DFT results

- orthorhombic IrRh₂W [Ama2, No. 40], 193Ir Mössbauer resonance: r2SCAN Ir isomer shift relative to Ir metal 0.80 mm/s
- tetragonal Ga₄Pd₃IrLa₂ [P4̄m2, No. 115], 193Ir Mössbauer resonance: r2SCAN Ir isomer shift relative to Ir metal 0.22 mm/s
- orthorhombic Ir₂FeY₂ [Immm, No. 71], 193Ir Mössbauer resonance: r2SCAN Ir isomer shift relative to Ir metal 1.90 mm/s
- orthorhombic Pd₂IrLa₃ [Cmmm, No. 65], 193Ir Mössbauer resonance: r2SCAN Ir isomer shift relative to Ir metal 2.43 mm/s
- Y3RhIr2ZnSn2 [Amm2], 193Ir Mössbauer spectrum: r2SCAN Ir isomer shift relative to Ir metal 1.30 mm/s
- monoclinic Sn₂IrY₂ [C2/m, No. 12], 193Ir Mössbauer resonance: r2SCAN Ir isomer shift relative to Ir metal 0.31 mm/s
- orthorhombic IrNiCo [Imm2, No. 44], 193Ir Mössbauer resonance: r2SCAN Ir isomer shift relative to Ir metal 0.80 mm/s
- orthorhombic Zn₅Ir₂Sr [Immm, No. 71], 193Ir Mössbauer resonance: r2SCAN Ir isomer shift relative to Ir metal 0.76 mm/s
- ScHf2NiIr2Al3 [Amm2], 193Ir Mössbauer spectrum: r2SCAN Ir isomer shift relative to Ir metal 1.81 mm/s
- WMnIr2 [P4/mmm], 193Ir Mössbauer spectrum: r2SCAN Ir isomer shift relative to Ir metal 0.88 mm/s
- tetragonal Ir₂CoTi [P4/mmm, No. 123], 193Ir Mössbauer resonance: r2SCAN Ir isomer shift relative to Ir metal 1.09 mm/s
- tetragonal IrV₂Ti₂ [I4/mmm, No. 139], 193Ir Mössbauer resonance: r2SCAN Ir isomer shift relative to Ir metal 1.36 mm/s